DFT results

HgMn$_{2}$Mg$_{3}$S$_{6}$ in P3m1
functional: MACE-MPA-0 (machine-learned potential)
remark: not the ground state
formation energy per atom: -0.92 eV per atom

K3Cu2AgC6 in C2/m
functional: GGA-PBEsol
remark: doubtful: it relaxed to a cell whose proportions differ from the given one's by over 8%
formation energy per atom: 0.38 eV per atom

Cs2SiH6 in Fm-3m
functional: DFT-LDA
formation energy per atom: -0.38 eV per atom

Sn$_{2}$SrN$_{2}$ in R-3m
functional: rev-vdW-DF2
formation energy per atom: -0.36 eV per atom

HgBeGeTe$_{4}$ in I-4
functional: PBEsol+D3(BJ)
remark: doubtful: it includes the strain energy of another functional's geometry
formation energy per atom: -0.04 eV per atom

Hf$_{2}$SnSiO$_{8}$ in C2/m
functional: DFT-LDA
remark: doubtful: it includes the strain energy of another functional's geometry
formation energy per atom: -3.19 eV per atom

SbNTe in P21/c
functional: optB88-vdW
remark: doubtful: the cell isn't fully relaxed
formation energy per atom: 0.02 eV per atom

Ta$_{4}$Ti in R-3m
functional: PET-OMAD-S (machine-learned potential)
formation energy per atom: 0.02 eV per atom